{"formula": "Pt3GeSi2", "sg": "P21/m", "xc": "r²SCAN", "Pt 5d orbital occupancy per atom": 9.0, "occupied Pt 5d band center relative to the Fermi level [eV]": -4.40, "Ge 4s orbital occupancy per atom": 1.5, "occupied Ge 4s band center relative to the Fermi level [eV]": -9.15, "Ge 4p orbital occupancy per atom": 2.7, "occupied Ge 4p band center relative to the Fermi level [eV]": -4.51}
{"formula": "Ca5Ni3", "sg": "I4/mcm", "xc": "r²SCAN", "computed band-gap energy [eV]": 0.00}
{"formula": "Ba2Ga intermetallic", "sg": "I4/mmm", "xc": "r2SCAN+rVV10", "unscreened Drude plasma energy [eV]": 3.58, "minimum unscreened plasma energy over polarizations [eV]": 2.38, "ħω of the lowest plasmon [eV]": 8.69, "negative of the ratio of the real to the imaginary part of the permittivity at 633 nm": 0.34, "solar absorptance αs (opaque) [%]": 44, "visible transmittance T_vis at a film thickness of 10 nm [%]": 41}
{"formula": "scandium manganese tin carbide (Sc2MnSnC)", "sg": "P4/mmm", "xc": "r²SCAN", "mean net atomic charge of Sc from Bader analysis [e]": 1.58, "mean net atomic charge of Mn from Bader analysis [e]": 0.61, "mean net atomic charge of Sn from Bader analysis [e]": -1.67, "mean net atomic charge of C from Bader analysis [e]": -2.10}
{"formula": "cesium sodium gadolinium antimonide (Cs2NaGdSb2)", "sg": "Ibam", "xc": "r2SCAN+rVV10", "magnetic moment [μB/atom]": 0.00}
{"formula": "Y3Zn9Sn2 intermetallic", "sg": "Immm", "xc": "r²SCAN", "principal EFG component Vzz at the Sn site [×10²¹ V/m²]": 10.9, "electric field gradient asymmetry η at the tin nucleus": 0.23}
{"formula": "HoErY2N4", "sg": "P2/m", "xc": "r²SCAN", "shortest Er–N bond length [angstrom]": 2.42, "shortest Ho–N bond length [angstrom]": 2.43, "shortest Y–N bond length [angstrom]": 2.44}
{"formula": "palladium indium phosphide (Pd8InP2)", "sg": "C2/m", "xc": "r²SCAN", "unscreened Drude plasma energy [eV]": 3.92, "minimum unscreened plasma energy over polarizations [eV]": 3.55, "ħω of the lowest plasmon [eV]": 16.11, "negative of the ratio of the real to the imaginary part of the permittivity at 633 nm": 0.24, "solar absorptance αs (opaque) [%]": 39, "visible transmittance T_vis at a film thickness of 10 nm [%]": 28}